DFT results

Within DFT-LDA, KRbSn₂O₃ (R3̄m, no. 166) (remark: doubtful: the cell and its end members may not have kept one structure) is found to have an enthalpy of mixing ΔH_mix from the R3̄m end members Rb₂Sn₂O₃ and K₂Sn₂O₃ of 2.665 meV atom⁻¹.